First-principles data

ScInO<sub>3</sub> (R-3)
functional: PBEsol
remark: doubtful
hole effective mass (harmonic mean over directions): 1.774 mₑ

CdPbC4N4S4 (C2)
functional: r2SCAN
remark: doubtful: it relaxed to a cell whose proportions differ from the given one's by over 8%
hole effective mass (harmonic mean over directions): 4.120 mₑ

KBr<sub>2</sub>Cl (R-3m)
functional: HSE06
remark: doubtful
hole effective mass (harmonic mean over directions): 2.264 mₑ

Li3Mg2BiO6 (C2/m)
functional: r2SCAN
remark: doubtful
hole effective mass (harmonic mean over directions): 1.507 mₑ

MgBi<sub>2</sub>F<sub>8</sub> (C2/m)
functional: r²SCAN+D3(BJ)
hole effective mass (harmonic mean over directions): 1.792 mₑ
highest zone-center phonon frequency of the computed cell: 538.7 cm⁻¹

Ca2Li2SeTeF2 (P4mm)
functional: r²SCAN+rVV10
remark: doubtful
hole effective mass (harmonic mean over directions): 0.611 mₑ

AlSiS<sub>3</sub> (P-31m)
functional: PBEsol
hole effective mass (harmonic mean over directions): 0.489 mₑ
Voigt–Reuss–Hill shear modulus: 44.46 GPa
Hill-averaged Young's modulus: 110.0 GPa
elastic modulus C<sub>11</sub>: 164.6 GPa
elastic modulus C<sub>12</sub>: 46.36 GPa
elastic modulus C<sub>13</sub>: 33.51 GPa

LaSc<sub>2</sub>F<sub>3</sub>At<sub>6</sub> (Cm)
functional: r²SCAN+D3(BJ)
hole effective mass (harmonic mean over directions): 0.459 mₑ

Sc<sub>4</sub>S<sub>4</sub>TeSe (Imm2)
functional: PBEsol
hole effective mass (harmonic mean over directions): 1.439 mₑ

MgBe<sub>3</sub>C<sub>8</sub> (Immm)
functional: rVV10
hole effective mass (harmonic mean over directions): 0.900 mₑ
highest zone-center phonon frequency of the computed cell: 2018 cm⁻¹

Rb2MoF4Br2 (I4/mmm)
functional: PBEsol
remark: doubtful
hole effective mass (harmonic mean over directions): 2.560 mₑ

SrMg<sub>2</sub>P<sub>2</sub> (I4/mmm)
functional: PBEsol
hole effective mass (harmonic mean over directions): 0.453 mₑ
Voigt–Reuss–Hill shear modulus: 14.58 GPa
Hill-averaged Young's modulus: 39.80 GPa
elastic modulus C<sub>11</sub>: 120.0 GPa
elastic modulus C<sub>12</sub>: 14.14 GPa

Ba<sub>2</sub>ScAsO<sub>6</sub> (Fm-3m)
functional: r2SCAN
remark: doubtful
hole effective mass (harmonic mean over directions): 1.310 mₑ

BaPbW2O8 (I-4m2)
functional: r²SCAN+rVV10
remark: doubtful
hole effective mass (harmonic mean over directions): 1.105 mₑ

Mg2CdI6 (C2/m)
functional: rVV10
remark: doubtful
hole effective mass (harmonic mean over directions): 0.967 mₑ

CsIrO<sub>2</sub> (P-3m1)
functional: r2SCAN
remark: doubtful
hole effective mass (harmonic mean over directions): 1.528 mₑ

Ba<sub>2</sub>ScBiO<sub>6</sub> (Fm-3m)
functional: PBEsol
remark: doubtful
hole effective mass (harmonic mean over directions): 1.123 mₑ

CsAuZnTeSe (C2/m)
functional: r²SCAN+D4
hole effective mass (harmonic mean over directions): 0.675 mₑ
ΔE<sub>mix</sub> vs. Cmme CsAuZnSe<sub>2</sub> and Cmme CsAuZnTe<sub>2</sub>: 7.588 meV per atom

Mg<sub>3</sub>Te<sub>2</sub>Cl<sub>2</sub> (I2<sub>1</sub>3)
functional: r2SCAN
hole effective mass (harmonic mean over directions): 0.757 mₑ

Cd<sub>2</sub>HfO<sub>4</sub> (C2/m)
functional: PBEsol
hole effective mass (harmonic mean over directions): 1.549 mₑ
Voigt–Reuss–Hill shear modulus: 34.79 GPa
Hill-averaged Young's modulus: 91.41 GPa

K2NaLiSSe (Pmm2)
functional: r2SCAN
remark: doubtful
hole effective mass (harmonic mean over directions): 1.380 mₑ

RbBaCO<sub>3</sub>F (P-6m2)
functional: vdW-DF3-opt2
remark: doubtful
hole effective mass (harmonic mean over directions): 4.042 mₑ

RbCdIrIBr<sub>3</sub>Cl<sub>2</sub> (P1)
functional: PBEsol
hole effective mass (harmonic mean over directions): 1.974 mₑ
Voigt–Reuss–Hill shear modulus: 5.41 GPa
Hill-averaged Young's modulus: 14.45 GPa
highest zone-center phonon frequency of the computed cell: 317.7 cm⁻¹
ΔE<sub>mix</sub> vs. C2 RbCdIrBr<sub>4</sub>Cl<sub>2</sub> and C2 RbCdIrI<sub>4</sub>Cl<sub>2</sub>: -3.637 meV per atom
Voigt-Reuss-Hill Poisson ratio ν<sub>VRH</sub>: 0.335

Hg<sub>2</sub>AgAlTe<sub>4</sub> (I-42m)
functional: r2SCAN
hole effective mass (harmonic mean over directions): 0.133 mₑ
Voigt–Reuss–Hill shear modulus: 15.56 GPa
Hill-averaged Young's modulus: 41.67 GPa
elastic modulus C<sub>11</sub>: 56.80 GPa
elastic modulus C<sub>12</sub>: 36.39 GPa

LiRhS2 (P-3m1)
functional: LDA
hole effective mass (harmonic mean over directions): 1.168 mₑ

monoclinic PbHg2TeSSe (P2_1)
functional: PBEsol
hole effective mass (harmonic mean over directions): 1.108 mₑ
Voigt–Reuss–Hill shear modulus: 8.43 GPa
Hill-averaged Young's modulus: 22.82 GPa
Voigt-Reuss-Hill Poisson ratio ν<sub>VRH</sub>: 0.353
longitudinal wave speed c<sub>L</sub> in a polycrystal: 2.202 km/s

Mg<sub>2</sub>SiGeO<sub>6</sub> (C2/m)
functional: LDA
remark: doubtful
hole effective mass (harmonic mean over directions): 2.752 mₑ

SrCaF<sub>2</sub>Br<sub>2</sub> (P-1)
functional: r2SCAN
remark: doubtful
hole effective mass (harmonic mean over directions): 1.440 mₑ

CuScTe<sub>2</sub> (I-42d)
functional: HSE06
remark: doubtful
hole effective mass (harmonic mean over directions): 2.168 mₑ

Zn<sub>4</sub>S<sub>3</sub>Te (P3m1)
functional: r2SCAN
hole effective mass (harmonic mean over directions): 0.316 mₑ

BaMgO2 (Cmcm)
functional: r2SCAN
hole effective mass (harmonic mean over directions): 1.452 mₑ
highest zone-center phonon frequency of the computed cell: 688.5 cm⁻¹

K<sub>3</sub>Na<sub>6</sub>AsP<sub>2</sub> (Immm)
functional: PBEsol
hole effective mass (harmonic mean over directions): 0.268 mₑ
Voigt–Reuss–Hill shear modulus: 14.46 GPa
Hill-averaged Young's modulus: 36.15 GPa
highest zone-center phonon frequency of the computed cell: 208.6 cm⁻¹
ΔE<sub>mix</sub> vs. Fm-3m KNa<sub>2</sub>P and Fm-3m KNa<sub>2</sub>As: 1.183 meV per atom
Voigt-Reuss-Hill Poisson ratio ν<sub>VRH</sub>: 0.249